At the AM05 level, Pd6TeSe5 (R32, #155) (remark: doubtful: it includes the strain energy of another functional's geometry) shows a mixing enthalpy with respect to P63/mmc PdSe and P63/mmc PdTe of 7.976 meV/atom.